Computed values

formula & symmetry & theory & result \\
\hline
In$_{3}$AsS$_{3}$ & Cm & the study of doping limits (r2SCAN+rVV10, against HSE06's band edges) & n-type doping limit below the conduction band minimum -0.098 eV \\
Sr$_{2}$TmTaO$_{6}$ & P2$_{1}$/c & the study of doping limits (r2SCAN, against HSE06's band edges) & n-type doping limit below the conduction band minimum 0.37 eV; p-type doping limit above the VBM 1.52 eV \\
AgCuHgSiSe$_{4}$ & I-4 & the study of doping limits (r2SCAN, against HSE06's band edges) & n-type doping limit below the conduction band minimum 0.08 eV; p-type doping limit above the VBM 0.47 eV \\
Cu$_{9}$SbAs$_{2}$S$_{12}$ & I-42m & the study of doping limits (r2SCAN, against HSE06's band edges) & n-type doping limit below the conduction band minimum -0.01 eV; p-type doping limit above the VBM -1.16 eV; minimum of the electron and hole doping limits -1.16 eV \\
RbBC$_{4}$N$_{4}$ & I4$_{1}$/a & the study of doping limits (r2SCAN+rVV10, against HSE06's band edges) & n-type doping limit below the conduction band minimum 1.60 eV \\
Rb2Zn3S4 & Ibam & the study of doping limits (r2SCAN, against HSE06's band edges) & n-type doping limit below the conduction band minimum 0.75 eV; p-type doping limit above the VBM 0.55 eV; larger of the doping-limit offsets E$_{C}$ − E$_{lim}$(n) and E$_{lim}$(p) − E$_{V}$ 0.75 eV \\
ScIn(PO$_{4}$)$_{2}$ & I-4m2 & the study of doping limits (r2SCAN, against HSE06's band edges) & n-type doping limit below the conduction band minimum 0.80 eV; p-type doping limit above the VBM 1.04 eV \\
MgZrN$_{2}$ & I4$_{1}$/amd & the study of doping limits (r2SCAN, against HSE06's band edges) & n-type doping limit below the conduction band minimum -0.59 eV; p-type doping limit above the VBM 1.24 eV; larger of the doping-limit offsets E$_{C}$ − E$_{lim}$(n) and E$_{lim}$(p) − E$_{V}$ 1.24 eV \\